Pd6SnSb2 (P-62m, #189), (10-10) face, film thickness 19.3 Å by DFT (r2SCAN) -> density of states N(E) averaged over approximately EF ± 0.2 eV 0.351 states/eV per atom
LaFe2Si, (11-20) slab, approximately 8 Å thick, indexed in the ordered unit cell, with Mn on the outermost Fe sites by DFT (r2SCAN) -> density of states N(E) averaged over approximately EF ± 0.2 eV 0.720 states/eV per atom, spin polarization ratio near the Fermi energy -18.51 %, largest atomic spin magnetic moment 3.880 μB
PtPd5 (C2/m, #12) by DFT (r2SCAN) -> density of states N(E) averaged over approximately EF ± 0.2 eV 2.014 states/eV per atom
MgZr3N4 (I4/mmm, #139), (100) face, film thickness 4.5 Å by DFT (r2SCAN) (remark: doubtful) -> density of states N(E) averaged over approximately EF ± 0.2 eV 0.356 states/eV per atom
LaPd5Ag2 (I4/mmm, #139), (100) face, film thickness 10.4 Å by r2SCAN+rVV10+SOC (remark: doubtful) -> density of states N(E) averaged over approximately EF ± 0.2 eV 0.291 states/eV per atom
Mg6PtAg2 (P-3m1, #164) by mBEEF -> density of states N(E) averaged over approximately EF ± 0.2 eV 0.284 states/eV per atom
CaRhSn2 (Cmcm, #63), (001) face, film thickness 14.9 Å by SCAN+rVV10 (remark: doubtful) -> density of states N(E) averaged over approximately EF ± 0.2 eV 0.413 states/eV per atom
IrNi5 (P-62m, #189), (10-10) face, film thickness 3.8 Å by DFT-PBEsol -> density of states N(E) averaged over approximately EF ± 0.2 eV 1.700 states/eV per atom, spin polarization ratio near the Fermi energy -37.65 %, largest atomic spin magnetic moment 0.795 μB
Y4N3 (R-3m, #166), (11-20) face, film thickness 3.5 Å by DFT (r2SCAN) -> density of states N(E) averaged over approximately EF ± 0.2 eV 0.574 states/eV per atom
delta-Al3Ni2, (11-20) face, film thickness 8.0 Å by mTASK (remark: doubtful) -> density of states N(E) averaged over approximately EF ± 0.2 eV 0.388 states/eV per atom
ordered ZrIn0.5Al0.5 (I-4m2, #119) by TM -> density of states N(E) averaged over approximately EF ± 0.2 eV 0.551 states/eV per atom, avg. Fermi velocity vF 3.086 10⁵ m/s
Ti3MoGa2 (Cmmm, #65), (010) face, film thickness 12.9 Å by DFT-PBEsol -> density of states N(E) averaged over approximately EF ± 0.2 eV 0.818 states/eV per atom
Zr8CN2 (C2/m, #12), (010) face, film thickness 3.8 Å by DFT-PBEsol -> density of states N(E) averaged over approximately EF ± 0.2 eV 1.320 states/eV per atom
Fe2Pt (I41/amd), (001) surface, 22.6 Å film by DFT (r2SCAN) -> density of states N(E) averaged over approximately EF ± 0.2 eV 0.731 states/eV per atom, spin polarization ratio near the Fermi energy -68.78 %, largest atomic spin magnetic moment 3.409 μB
ordered Zr0.5Ti0.5Si2 (Pmma, #51), (100) face, film thickness 5.4 Å by hybrid DFT (HSE06) (remark: doubtful) -> density of states N(E) averaged over approximately EF ± 0.2 eV 0.397 states/eV per atom
TaNbInC (P-6m2, #187) by hybrid DFT (HSE06) -> density of states N(E) averaged over approximately EF ± 0.2 eV 0.336 states/eV per atom